Simulation summary

We ran ωB97M-V//ωB97X-D3(BJ) on gaseous GaMe(OH)2 (name: dihydroxo(methyl)gallium) and found that its gallium 4p content of the orbital containing the added electron in the relaxed negative ion is 34 %, its gallium 4s content of the orbital containing the added electron in the relaxed negative ion is 24 %, its oxygen 2p content of the orbital containing the added electron in the relaxed negative ion is 13 %, its carbon 2p content of the orbital containing the added electron in the relaxed negative ion is 6 %, its hydrogen 1s content of the orbital containing the added electron in the relaxed negative ion is 4 % and its added-electron orbital character not attributable to occupied free-atom shells (geometry-optimized anion) is 14 %. When SiBrN(CH₃)₂(ads) → SiN(CH₃)₂(ads) + Br(ads) on Si-terminated TaSi₂(101̄2) is calculated with r2SCAN+rVV10//rev-vdW-DF2 (remark: the same calculation in rev-vdW-DF2 missed its lab check), the E_TS − E_IS, with the adsorbed reactant as initial state is 0.73 eV. When the reaction Ru(EtCp)2 → Ru(EtCp)* + EtCp* (Ru(EtCp)2 = bis(ethylcyclopentadienyl)ruthenium) at a full inhibitor layer of iodoethane (bound by EtI → C2H5* + I*; 2.7 per nm²) on bare Cu(111) (1.48 nm² cell) is calculated with r2SCAN+rVV10 (remark: not checked against measurements; a surface atom is drawn up, over an unknown barrier; from a constrained structure, not a true saddle), the transition-state energy relative to the separated reactants is 2.76 eV, the surface reaction barrier starting from the adsorbed state is 3.48 eV and the shift of the transition-state energy by the inhibitor, inhibited less uninhibited surface, each at its best site is 2.89 eV. We ran PBEsol ΔSCF on r2SCAN+rVV10 geometries on a Hf atom (bonded to 4 Br, and to O of the surface) of intact adsorbed HfBr4 on dried amorphous SiO2, with strained, exposed Si and 1.4 free OH per nm² (coverage 0.69 per nm²) (remark: not checked against measurements; one small patch, and a learned potential made the glass; the surface is metastable, as it has a lower form; at best metastable, as a reacted form is lower; less sure for a transition metal in a compound) and found that its Hf 4f7/2 chemical shift referenced to the hafnium atom bonded to 4 Br in the free HfBr₄ molecule is -0.72 eV.